Computed values

Task: estimate the ωB97M-V//r2SCAN+rVV10 result for Si(OEt)4 adsorbed on bare amorphous InGaZnO4 (coverage 0.86 per nm², reacted: split into SiC6H15O3 (on O and Zn) and C2H5O (on Zn), 1 Si-O bond opened) (remark: not checked against measurements; one small patch, and a learned potential made the glass; other products may be lower).
Answer: reaction energy for chemisorption from the gas, with reaction at the surface (negative = exothermic) -3.32 eV

Task: estimate the rev-vdW-DF2//r2SCAN+rVV10 result for Ti(NEtMe)4 adsorbed on α-cristobalite SiO2(101) with 4.9 single silanols per nm² (associative (non-dissociative) adsorption at 0.61 nm⁻²) (remark: the same calculation in r2SCAN+rVV10 missed its lab check; at best metastable, as a reacted form is lower in r2SCAN+rVV10).
Answer: energy of adsorption, negative when adsorption is favorable -1.10 eV